Computed values

According to transition-state theory on r2SCAN+rVV10, the reaction MoCl5 → MoCl4* + Cl* at a full inhibitor layer of bis(dimethylamino)dimethylsilane (bound by SiMe2(NMe2)2 + H* → SiC4H12N* + C2H7N; 1.9 per nm²) on model Ru native oxide: disordered RuO$_{2}$ overlayer on Ru(0001), 3.8 OH per nm² (at a gas pressure of 10 Pa, in a 1.57 nm² simulation cell) (remark: not checked against measurements; from a constrained structure, not a true saddle; one patch of a glass that a learned potential made; other bonds change too; the adsorbed precursor is ionized, so this holds only at about one per cell; with estimated vibrations) has a base-10 logarithm of the per-site forward rate in s⁻¹ at 400 °C, assuming no reverse reaction of 4.1.
At the transition-state theory on r2SCAN+rVV10 level, the reaction O-H* + benzaldehyde → O-(benzaldehyde·H)* on amorphous Al$_{2}$O$_{3}$ with 7.2 OH/nm² (at a gas pressure of 10 Pa, in a 1.11 nm² simulation cell) (remark: this method missed its lab check on sticking probabilities; a higher saddle may lie on the way; no saddle was found; one patch of a glass that a learned potential made; other bonds change too; the path is probably at a poor site; the slab has a lower form) shows a base-10 logarithm of the per-site forward rate in s⁻¹ at 250 °C, assuming no reverse reaction of 4.3.
According to transition-state theory on rev-vdW-DF2//r2SCAN+rVV10, the reaction BCl3 → BCl2* + Cl* on clean Si$_{0.5}$Ge$_{0.5}$(100)-p(2×2) with buckled dimers (at a gas pressure of 10 Pa, in a 1.22 nm² simulation cell) (remark: this method missed its lab check on sticking probabilities; no saddle was found; one random arrangement of the alloy) has a base-10 logarithm of the per-site forward rate in s⁻¹ at 250 °C, assuming no reverse reaction of 4.3.
At the transition-state theory on optB88-vdW//r2SCAN+rVV10 level, the reaction [C3H7Cl2Si]* + MoCl5 → Cl* + [C3H7Cl2Si]MoCl4* at a full inhibitor layer of trichloro(propyl)silane (bound by Si(nPr)Cl3 → SiC3H7Cl2* + Cl*; 1.7 per nm²) on bare (100) face of TiN (at a gas pressure of 10 Pa, in a 1.78 nm² simulation cell) (remark: not checked against measurements; from a constrained structure, not a true saddle; the top lies beyond the product, and no barrier on the way was located; with estimated vibrations) shows a base-10 logarithm of the per-site forward rate in s⁻¹ at 400 °C, assuming no reverse reaction of 4.1.
At the transition-state theory on r2SCAN+rVV10 level, the reaction aniline → C6H7N(H)* (in which the surface's O-H bond parts, with what it took from the surface in brackets) on amorphous WO$_{3}$ with 4.1 × 10¹⁴ OH/cm² (model of W native oxide) (at a gas pressure of 10 Pa, in a 1.46 nm² simulation cell) (remark: this method missed its lab check on sticking probabilities; no saddle was found; one patch of a glass that a learned potential made) shows a base-10 logarithm of the per-site forward rate in s⁻¹ at 250 °C, assuming no reverse reaction of 4.4.
At the transition-state theory on rev-vdW-DF2//r2SCAN+rVV10 level, the reaction O-H* + Mo(C6H6)2 → O-Mo(C6H6)(C6H6·H)* on amorphous SiO2 with 4.1 OH per nm² (1.45 nm² cell, gas at 10 Pa) (remark: this method missed its lab check on sticking probabilities; a lower path may exist; a structure isn't fully relaxed; one patch of a glass that a learned potential made; the slab has a lower form) shows a base-10 logarithm of the per-site forward rate in s⁻¹ at 250 °C, assuming no reverse reaction of -0.3.
According to transition-state theory on r2SCAN+rVV10, the reaction HfCl4 → HfCl3* + Cl* at a full inhibitor layer of C6H6 (bound by C6H6 → C6H6*; 2.5 per nm²), less one molecule per cell, on pristine Ru(0001) (at a gas pressure of 10 Pa, in a 1.57 nm² simulation cell) (remark: not checked against measurements; no saddle was found; the inhibitors move aside, over an unknown barrier; the products lie above the transition state; with estimated vibrations) has a base-10 logarithm of the per-site forward rate in s⁻¹ at 250 °C, assuming no reverse reaction of 4.1.
According to transition-state theory on optB88-vdW//r2SCAN+rVV10, the reaction MoCl5 → MoCl4* + Cl* at a full inhibitor layer of 3-hexyne (bound by hexyne + H* → C6H11*; 2.7 per nm²) on native oxide of molybdenum, modeled as amorphous MoO$_{3}$ with 4.1 OH per nm² (at a gas pressure of 10 Pa, in a 1.46 nm² simulation cell) (remark: not checked against measurements; an unconfirmed saddle; may be too low, as electrons probably enter the slab's coarsely sampled conduction band; one patch of a glass that a learned potential made; with estimated vibrations) has a base-10 logarithm of the per-site forward rate in s⁻¹ at 400 °C, assuming no reverse reaction of 4.1.